Calculations on the V2In (110) surface in #139 (film thickness 4.5 Å) with PBEsol yield a specific surface energy of 1.81 J m-2. With r2SCAN, we obtain for the IrB3 (11-20) surface in #194 (film thickness 4.4 Å) a specific surface energy of 2.09 J m-2. With LDA+SOC, we obtain for the Mn2FeGe (110) surface in #216 (film thickness 4.0 Å) (remark: doubtful: it includes the strain energy of another functional's geometry) a specific surface energy of 2.98 J m-2. Calculations on the trinickel boride (110) surface in #82 (film thickness 11.8 Å) with r2SCAN yield a specific surface energy of 2.18 J m-2. With PBEsol, we obtain for the Ru5Ni2 (10-11) surface in #166 (film thickness 11.4 Å) a specific surface energy of 2.85 J m-2. With PET-OMAD-S (machine-learned potential), we obtain for the (010) surface of Cs2Se in Fdd2 (4.8 Å film) a specific surface energy of 0.07 J m-2. With HSE06, we obtain for the (010) surface of Rb2HOBr in P21/m (11.0 Å film) a specific surface energy of 0.21 J m-2. Calculations on the MgTbNi (001) surface in #63 (film thickness 9.9 Å) with PBEsol yield a specific surface energy of 1.23 J m-2. Calculations on the Sc2Ge (001) surface in #129 (film thickness 7.4 Å) with HSE06 (remark: doubtful: it includes the strain energy of another functional's geometry) yield a specific surface energy of 0.98 J m-2. Calculations on the (110) surface of RhCu4Al5 in P4/m (9.3 Å film) with HSE06 (remark: doubtful: it includes the strain energy of another functional's geometry) yield a specific surface energy of 1.54 J m-2. Calculations on the Mn3FeNi2 (110) surface in #123 (film thickness 6.0 Å) with r2SCAN (remark: doubtful) yield a specific surface energy of 2.11 J m-2. Calculations on the Pd2Sn4Sb (10-11) surface in #166 (film thickness 7.7 Å) with r2SCAN+SOC (remark: doubtful: it includes the strain energy of another functional's geometry) yield a specific surface energy of 0.49 J m-2. Calculations on the Li2BaMg2Si2 (10-10) surface in #166 (film thickness 3.9 Å) with HSE06 (remark: doubtful: it includes the strain energy of another functional's geometry) yield a specific surface energy of 0.84 J m-2. Calculations on the (100) surface of CuGa2AsTe2 in I-4m2 (4.2 Å film) with PET-MAD-S 1.6 (machine-learned potential) yield a specific surface energy of 0.41 J m-2. With LDA, we obtain for the Sc4AsTe3 (100) surface in #139 (film thickness 8.5 Å) (remark: doubtful: it includes the strain energy of another functional's geometry) a specific surface energy of 0.60 J m-2. With PBEsol, we obtain for the (010) surface of V3W2Mo3 in Immm (10.9 Å film) a specific surface energy of 3.18 J m-2. With HSE06, we obtain for the Fe8Si (101) surface in #139 (film thickness 9.3 Å) (remark: doubtful: it includes the strain energy of another functional's geometry) a specific surface energy of -0.13 J m-2. Calculations on the InGa3P3As (11-20) surface in #160 (film thickness 9.9 Å) with HSE06 yield a specific surface energy of 0.64 J m-2. Calculations on the Cr5Ir (110) surface in #123 (film thickness 6.0 Å) with optB88-vdW (remark: doubtful: it includes the strain energy of another functional's geometry) yield a specific surface energy of 3.11 J m-2. With PBEsol+SOC, we obtain for the (100) surface of Sr2Ag2NiO2Se2 in I4/mmm (4.0 Å film) (remark: doubtful: it includes the strain energy of another functional's geometry) a specific surface energy of 0.81 J m-2. Calculations on the V3CoNi2 (110) surface in #123 (film thickness 8.9 Å) with PBEsol yield a specific surface energy of 2.98 J m-2. With MACE-MPA-0 (machine-learned potential), we obtain for the YNiCu (110) surface in #51 (film thickness 9.4 Å) a specific surface energy of 1.14 J m-2. Calculations on the ZnGaBi (110) surface in #216 (film thickness 9.3 Å) with PBEsol yield a specific surface energy of 0.49 J m-2. Calculations on the Zn5SSe2Te2 (100) surface in #119 (film thickness 6.1 Å) with PET-OMAD-S (machine-learned potential) yield a specific surface energy of 0.38 J m-2.